gas-phase reaction GeH3(hmds) → GeH3 + hmds, hmds: bis(trimethylsilyl)amido
functional: a collision-limit estimate on PBE0-D3(BJ)
remark: not checked against measurements
upper bound on log10(k∞/s⁻¹) at 200 °C: -19.8
upper bound on log10(k∞/s⁻¹) at 300 °C: -12.9
upper bound on log10(k∞/s⁻¹) at 400 °C: -8.1

gas-phase reaction SnMe3Cl → SnMe2Cl + Me
functional: a collision-limit estimate on CCSD(T)//PBE0-D3(BJ)
remark: not checked against measurements
upper bound on log10(k∞/s⁻¹) at 200 °C: -13.5
upper bound on log10(k∞/s⁻¹) at 300 °C: -7.9
upper bound on log10(k∞/s⁻¹) at 400 °C: -4.0